Simulation summary

crystal; symmetry; system; method; remark; surface energy σ [J/m^2]
(10-10) ScRuGe surface; P-62m; 5.9 Å film; DFT-PBEsol; doubtful: it includes the strain energy of another functional's geometry; 2.18